TaMnRa2O6 (space group I4/mmm) / HSE06 hybrid DFT / sizes of the largest moments within atomic spheres (Mn): 3.35 μB
CoCuNaF5 (space group P-1) / HSE06 hybrid DFT / sizes of the largest moments within atomic spheres (Co): 2.63 μB / sizes of the largest moments within atomic spheres (Cu): 0.82 μB
Ni7Te6O18Cl2 (space group R-3) / HSE06 hybrid DFT / sizes of the largest moments within atomic spheres (Ni): 1.72 μB
double perovskite Sr2FeIrO6 (space group C2/m) / HSE06 hybrid DFT / sizes of the largest moments within atomic spheres (Fe): 4.00 μB / sizes of the largest moments within atomic spheres (Ir): 0.98 μB / sizes of the largest moments within atomic spheres (O): 0.22 μB
CuSO4 (space group Pban) / HSE06 hybrid DFT / sizes of the largest moments within atomic spheres (Cu): 0.78 μB; vs measured: CuSO4 (Pnma): ordered moment = 0.83 μB (for Cu, 4.2 K)
Rb3In3RhO8 (space group R-3m) / HSE06 hybrid DFT / sizes of the largest moments within atomic spheres (Rh): 0.64 μB
Cu(BF4)2 (space group C2/m) / HSE06 hybrid DFT / sizes of the largest moments within atomic spheres (Cu): 0.83 μB
Ce4BaS8 (space group C2/m) / HSE06 hybrid DFT / sizes of the largest moments within atomic spheres (Ce): 0.97 μB
NiBaAtO6 (space group C2) / HSE06 hybrid DFT / sizes of the largest moments within atomic spheres (Ni): 0.90 μB
MnCuCl5 (space group C2/c) / HSE06 hybrid DFT / sizes of the largest moments within atomic spheres (Mn): 3.77 μB / sizes of the largest moments within atomic spheres (Cu): 0.65 μB / sizes of the largest moments within atomic spheres (Cl): 0.12 μB
Fe2CaBr8 (space group C2/m) / HSE06 hybrid DFT / sizes of the largest moments within atomic spheres (Fe): 3.90 μB / sizes of the largest moments within atomic spheres (Br): 0.18 μB
NiSCl (space group Pmmn) / HSE06 hybrid DFT / sizes of the largest moments within atomic spheres (Ni): 0.83 μB
Cu5Na8O10 (space group Cm) / HSE06 hybrid DFT / sizes of the largest moments within atomic spheres (Cu): 0.69 μB / sizes of the largest moments within atomic spheres (O): 0.16 μB
Fe4O3F5 (space group Imm2) / HSE06 hybrid DFT / sizes of the largest moments within atomic spheres (Fe): 3.97 μB / sizes of the largest moments within atomic spheres (O): 0.20 μB
Co2PbTlBr8 (space group R-3) / HSE06 hybrid DFT / sizes of the largest moments within atomic spheres (Co): 2.61 μB / sizes of the largest moments within atomic spheres (Br): 0.11 μB
BeCoI4 (space group I-4) / HSE06 hybrid DFT / sizes of the largest moments within atomic spheres (Co): 2.61 μB